DFT results

Within ωB97M-V/SMD//B3LYP-D4, the first transition state in the aqueous cleavage of the Si-Si bond of Si(OH)3-SiH3 (a cluster model of silicon) by OH⁻ (1 further explicit water, etchant at 1 mol/L, associative path; at this point: Si-O forms and H transfer) is found to have a Wiberg bond order between the central Si and the leaving Si of 0.88, an IAO charge on the central Si atom of 1.54 e, an IAO charge on the leaving Si of 0.26 e and a Wiberg index of the developing Si···O bond of 0.22.
the reaction H2O* + F* → HF* + OH* on Cu(111) was studied in harmonic transition-state theory on r²SCAN+rVV10//rev-vdW-DF2 (remark: the same calculation in rev-vdW-DF2 missed its lab check on barriers; a lower minimum lies just before the saddle), where its log10 of the forward rate constant in s⁻¹ at 200 °C, per site at unit coverages equals 9.7, its log10 of the forward rate constant in s⁻¹ at 300 °C, per site at unit coverages equals 10.2 and its log10 of the forward rate constant in s⁻¹ at 400 °C, per site at unit coverages equals 10.6.
Within transition-state theory on ωB97M-V//r²SCAN+rVV10, the reaction [C5H7O2]* + Hf(MeCp)2Me(OMe) → Me* + [C5H7O2]Hf(MeCp)2(OMe) (Hf(MeCp)2Me(OMe) = methoxo(methyl)bis(methylcyclopentadienyl)hafnium) at a full inhibitor layer of acetylacetone (enol) (bound by Hacac + NH2* → C5H7O2* + NH3; 3.4 per nm²), less one molecule per cell, on amorphous Si3N4 film surface with NH2 and NH site densities of 4.3 and 4.3 nm⁻², respectively (1.16 nm² cell, gas at 10 Pa) (remark: not checked against measurements; a higher saddle may lie on the way; an unconfirmed saddle; its edge-sharing tetrahedra may be unusually reactive; one patch of a glass that a learned potential made; the slab has a lower form; with estimated vibrations) is found to have a log10 of the first-order rate constant for reaction of the adsorbed species, in s⁻¹, at 250 °C of -24.0.
the CH3Br adsorbate on Mo(111) was studied in r²SCAN+rVV10//rev-vdW-DF2 (remark: the same calculation in rev-vdW-DF2 missed its lab check on binding energies), where its harmonic Gibbs free energy of adsorption at 10 Pa and 200 °C equals 0.18 eV, its harmonic Gibbs free energy of adsorption at 10 Pa and 300 °C equals 0.39 eV and its harmonic Gibbs free energy of adsorption at 10 Pa and 400 °C equals 0.60 eV.
Within r²SCAN molecular dynamics, the recoil ejection of SiF3 from the surface of hydrogen-terminated silicon (111) surface (one H per topmost atom) after uptake of 5.2 HF per square nanometer (kick along the outward normal to the group SiF3 as a whole, which has 1 Si-Si bond to the surface and whose Si lies 1.13 Å below the highest atom, 1.15 nm² cell at 0 K, one trajectory after a recoil of 6.271 eV) is found to have a kinetic energy of the SiF3 centre-of-mass motion normal to the surface after 14.8 fs of 5.87 eV, a kinetic energy of the SiF3 centre-of-mass motion normal to the surface after 28.3 fs of 5.08 eV, a kinetic energy of the SiF3 centre-of-mass motion normal to the surface after 43.3 fs of 4.12 eV, a kinetic energy of the SiF3 centre-of-mass motion normal to the surface after 61.3 fs of 3.04 eV, a kinetic energy of the SiF3 centre-of-mass motion normal to the surface after 82.3 fs of 1.97 eV and a kinetic energy of the SiF3 centre-of-mass motion normal to the surface after 109.3 fs of 1.00 eV.
An O atom (neighbours Ga at 1.82 Å (which has 3 O), Ga at 1.89 Å (4 O), Zn at 2.18 Å (4 O); 2.22 Å from the defect) at an O vacancy holding one H (charge 0; as H on metal; the missing O was bonded to 1 In, 1 Ga and 1 Zn; nearest metals Zn at 1.7 Å, In at 2.0 Å, Ga at 2.4 Å, Ga at 3.4 Å and Ga at 3.6 Å) in melt-quenched amorphous InGaZnO4 (quench rate 3 K/ps) was studied in r²SCAN (remark: a learned potential made the glass; this form is never the stable one in HSE06), where its s-orbital spin population in the atom's PAW sphere equals 0.004 electrons and its p component of the local spin magnetization in the PAW sphere equals 0.078 electrons.
Within HSE, an interstitial La atom in Si2N2O (No. 36) (in the lowest form on its migration path) (remark: not checked against measurements) is found to have a relaxation volume at charge +3, Fermi level at the top of the valence band of 6.5 Å3 and a relaxation volume for q = +3, E_F at the CBM of 34.3 Å3.
Within HSE, B on Ge's site next to a vacancy of Si in zinc-blende SiGe (F-43m) (an ordered alloy, in its lowest form at each charge) (remark: not checked against measurements) is found to have a (0/+1) donor level above the valence band of 0.16 eV, a pressure coefficient of the energy separation from the VBM up to the (+1/0) level of -28 meV/GPa and a pressure coefficient of E_C − ε(+1/0) of 11 meV/GPa.
cleavage of iodine from surface-bound SiF3I, with SiF3 and I both staying adsorbed, on CoSi2(111) terminated by silicon was studied in harmonic transition-state theory on rev-vdW-DF2 (remark: this method missed its lab check on barriers), where its base-10 logarithm of the forward reaction rate constant in s⁻¹ at 200 °C equals 7.8, its base-10 logarithm of the forward reaction rate constant in s⁻¹ at 300 °C equals 8.6, its base-10 logarithm of the forward reaction rate constant in s⁻¹ at 400 °C equals 9.2, its common logarithm of the rate constant of the back reaction in s⁻¹ per site, at 300 °C and unit coverages equals -3.3 and its log10 of the reaction probability per incident gas molecule at 300 °C equals -5.1.
Within B2GP-PLYP-D3(BJ)//ωB97X-D3(BJ), gaseous OsO4 (name: osmium tetroxide) (remark: not checked against measurements; the double hybrid and the other functionals disagree; spin-contaminated) is found to have an IE_ad of 13.09 eV.
SiH3 on α-quartz SiO2(0001) with 9.7 geminal silanols per nm² (coverage 0.70 per nm², intact) was studied in r²SCAN+rVV10, where its slab deformation energy equals 0.00 eV, its adsorbate deformation energy equals 0.00 eV, its interaction energy of the deformed adsorbate and surface equals -0.20 eV, its dispersion component of the adsorption energy from the nonlocal correlation functional equals -0.12 eV, its ΔE_ZPE on adsorption equals 0.03 eV and its highest harmonic ν̃ of the adsorbate equals 2243 cm⁻¹.
The reaction O-[C4H12NSi]* + HfCl4 → O-HfCl3* + [C4H12NSi]Cl* at a full inhibitor layer of (dimethylamino)trimethylsilane (bound by SiMe3(NMe2) → SiC4H12N* + CH3*; 0.9 per nm²) on bare amorphous Al2O3 (1.11 nm² cell) was studied in ωB97M-V//r²SCAN+rVV10 (remark: not checked against measurements; one patch of a glass that a learned potential made), where its reaction energy to the adsorbed products, relative to the separated reactants equals -1.62 eV.
A surface Ru atom (bonded to O and 9 Ru, and to N of the adsorbate; 1.1 Å below the adsorbate-free surface's top heavy atom; one of 2 alike) beside reacted NF3 (split into FN (on Ru) and 2 × F (on Ru)) on Ru(0001), with a quarter layer of O in hcp hollows (2×2) (coverage 0.99 per nm²) was studied in r²SCAN ΔSCF on r²SCAN+rVV10 geometries (remark: its lab check passed, but had no case like this; other products may be lower), where its Ru 3d5/2 binding energy (referenced to the Fermi level, calibrated to one measured line) equals 280.28 eV, its Ru 3d5/2 BE shift from the substrate signal equals 0.28 eV, its Ru 3d5/2 XPS shift due to initial-state effects, measured from the substrate's own peak equals 0.32 eV and its final-state relaxation term in BE(Ru 3d5/2) − BE(substrate Ru 3d5/2) equals -0.04 eV.
the gas-phase reaction Ru(cymene) + Si(NH2)4 → RuH(NHSi(NH2)3)(cymene) (second reactant: a molecular model of an amino group; surface modeled: silicon nitride; cymene: p-cymene) was studied in transition-state theory with Eckart tunneling on PBE0-D3(BJ)//ωB97X-D3(BJ) (ωB97X-V for some structures) (remark: not checked against measurements; another of the model's groups binds in the highest saddle, which may lie too low; needs a change of spin, so may be far slower; overstated, as the saddle lies below the reactants), where its log10(k_∞/cm³ molecule⁻¹ s⁻¹) at 100 °C on the singlet surface equals -9.6, its log10(k_∞/cm³ molecule⁻¹ s⁻¹) at 200 °C on the singlet surface equals -9.5, its log10(k_∞/cm³ molecule⁻¹ s⁻¹) at 300 °C on the singlet surface equals -9.5 and its log10(k_∞/cm³ molecule⁻¹ s⁻¹) at 400 °C on the singlet surface equals -10.0.
Within HSE06 on r²SCAN geometries, an extra Ru atom in hydrogenated amorphous silicon, with 10% H (charge +2, Fermi level at mid-gap, mean over cells' lowest sites) (remark: not checked against measurements; a learned potential made the glass; an electronic state is unsure; charge or spin leaves the guest in some cells; the glass settled further in some cells) is found to have a dissolution energy with respect to a free Ru atom of -4.79 eV.
Within ωB97M-V//ωB97X-D3(BJ), the gas-phase dissociation AlMe2(SMe) → AlMe(SMe) + CH3 (remark: not checked against measurements) is found to have a bond dissociation energy at 0 K of 3.60 eV.
the gas-phase reaction GeH3(NMe2) → GeH2 + HNMe2 was studied in r²SCAN-D4//PBE0-D3(BJ) (remark: not checked against measurements), where its reaction enthalpy change, ΔH_rxn (298 K) equals 163.0 kJ mol⁻¹.
Within HSE06 on r²SCAN geometries, an In atom (bonded to 5 O at 2.03 to 2.22 Å) in amorphous mixed oxide of indium, gallium and zinc in the atomic proportions 1:1:2 (defect-free, quenched sample 3) (remark: such values missed their lab check, which had only other elements; a learned potential made the glass) is found to have a ¹¹⁵In quadrupolar coupling constant C_Q of 369 MHz.
Within rev-vdW-DF2, AlH(CH3)2F(ads) → AlH(CH3)2(ads) + F(ads) on IrAl(110) with mixed Al/Ir termination is found to have an Al-F bond length in the transition state (breaking bond) of 2.71 Å, an imaginary frequency of the transition state (magnitude, rigid slab) of 123 cm⁻¹, a net charge on the adsorbate at the saddle point (Bader partitioning) of -0.40 e and a ZPVE correction to the forward barrier height of -0.06 eV.
an m-Hf0.5Zr0.5O2 (111) slab in vacuum (P21/c, 5 cation layers) (Hf and Zr in alternate planes, with 1 NH3 taken up on each face per 49 Å² cell) was studied in r²SCAN+rVV10 (remark: not checked against measurements), where its effective coordination number in cation layer 1 from the surface, averaged over both faces equals 5.9, its effective coordination number in cation layer 2 from the surface, averaged over both faces equals 6.65 and its effective coordination number in cation layer 3 from the surface, averaged over both faces equals 6.7.
Within r²SCAN-D4//ωB97X-D3(BJ), dissociative electron attachment to gas-phase CF3CH2CF3 forming CF3⁻ and CF3CH2 (parent molecule: 1,1,1,3,3,3-hexafluoropropane) (remark: not checked against measurements) is found to have a thermodynamic threshold (T = 0 K) of 2.31 eV.
The reaction Hf(NEtMe)4 → C12H31HfN4* + H* (by C-H scission, with the H going to the surface's N; Hf(NEtMe)4 = tetrakis(ethylmethylamido)hafnium) on bare TiN(100) (1.16 nm² cell) was studied in r²SCAN+rVV10, where its length of the new H-N bond in the product equals 1.04 Å.
YRhSi (Pnma) (r2SCAN structure, axes b < a < c) was studied in GGA-PBEsol, where its ρλ along the a axis at constant λ equals 26.6 ×10⁻¹⁶ Ω m², its ρ₀λ product along b (constant mean free path approximation) equals 15.3 ×10⁻¹⁶ Ω m², its ρ₀λ product along c (constant mean free path approximation) equals 26.9 ×10⁻¹⁶ Ω m² and its resistivity × mean free path (constant MFP, based on direction-averaged conductivity) equals 21.4 ×10⁻¹⁶ Ω m².
Ag on Ir's site in fcc Ir (Fm-3m) was studied in GGA-PBEsol (remark: this method missed its lab check), where its ΔE^f (hydrostatic, ΔV/V_0 = -1.5%) equals 72 meV, its ΔE^f (hydrostatic, ΔV/V_0 = +1.5%) equals -76 meV, its change in defect formation energy at -2% biaxial strain in the (111) plane equals 111 meV, its change in defect formation energy at +2% biaxial strain in the (111) plane equals -179 meV, its change in defect formation energy at -1% strain under uniaxial stress along [100] equals 18 meV and its change in defect formation energy at +1% strain under uniaxial stress along [100] equals -25 meV.
the 180° domain wall on (110) in tetragonal PbTiO3 (with a and b clamped to SrTiO3) was studied in r²SCAN+rVV10 (remark: this method missed its lab check), where its 2ξ (tanh wall profile) equals 2.9 Å.
Within rev-vdW-DF2//r²SCAN+rVV10, the reaction Ru(tmm)(CO)3 → C7H5O3Ru* + H* (by C-H scission; Ru(tmm)(CO)3 = tricarbonyl(trimethylenemethane)ruthenium) on Cu native-oxide surrogate, Cu2O(100) with 5.6 bridging OH per square nanometer (1.43 nm² cell) (remark: r2SCAN+rVV10 missed its lab check on barriers; a lower path may exist) is found to have a reaction barrier from the adsorbed state of 1.54 eV and a ΔE_TS (vs. separated reactants) of 0.98 eV.
the gas-phase oxidative addition of CH3OH to Rh(acac) to form RhH(CH3O)(acac) (acac: acetylacetonate) was studied in ωB97X-D3(BJ) (remark: a ground state's spin is unsure), where its Hirshfeld charge q_Rh in reactant 1 equals 0.36 e.
Within ωB97M-V/SMD//B3LYP-D4, aqueous Si-O scission with the H3PO4/H3O⁺ pair as the etchant (Si(OSiH3)2F-OSiH3 cluster for SiO2) (3 further explicit waters, etchant at 1 mol/L, its parts already together, associative path) (remark: this method missed its lab check) is found to have a ΔE_el(separated reactants → product complex) of -30.7 kJ mol⁻¹.
thermal ALD of IrSi on Si-terminated IrSi(011) (axes b < a < c) from Ir(Me-amd)(CO)2, then SiCl4, then H2 (doses: 10 Pa for 2 s then 100 Pa for 10 s then 100 Pa for 10 s, with 5 s purges, Me-amd: N,N'-dimethylacetamidinate) was studied in a mean-field microkinetic model on r²SCAN+rVV10//rev-vdW-DF2 (worse than guessing on published processes) (remark: this model missed its lab check; growth from the precursor alone may be false; the precursor already loosens a ligand as it lands; the model has no sink for the precursor's carbon, so any that stays limits growth; unlimited, CVD-like growth from an endless supply of gas, off the film's composition, with solid C favoured), where its net Ir atom uptake per ALD cycle at 300 °C equals 1.4 atoms/nm², its net Si atom uptake per ALD cycle at 300 °C equals 0.070 atoms/nm², its net Ir atom uptake per ALD cycle at 400 °C equals 29 atoms/nm² and its net Si atom uptake per ALD cycle at 400 °C equals 0.73 atoms/nm².
the reaction Pt(CH2)(CH3)(cod)* → Pt(CH3)(cod)* + CH2* on Si-terminated PtSi(011) (axes b < a < c) (cod: 1,5-cyclooctadiene) was studied in RPBE//rev-vdW-DF2, where its activation energy from the adsorbed reactant equals 0.85 eV.
An interstitial Au atom in bixbyite Y2O3 was studied in r²SCAN, where its distance between Au and its nearest neighbor O in the +4 charge state equals 2.06 Å and its distance between Au and its nearest neighbor O in the +1 charge state equals 2.02 Å.
Within scalar-relativistic LDA, an isolated He⁰–Hg⁰ atom pair (lowest electronic state found, head-on collision, by centre-of-mass energy) (remark: not checked against measurements) is found to have a closest-approach distance at 1000 eV of 0.3082 Å and a closest-approach distance at 3000 eV of 0.1874 Å.